With MACE-MPA-0 (machine-learned potential), we obtain for Sr₂NbGaO₆ in Fm3̄m a volume per atom of 12.8 Å3/atom. With DFT (PBEsol), we obtain for TiMoN₂ in P4/mmm a lowest optical phonon frequency at Γ (imaginary shown as negative) of -232.9 cm-1.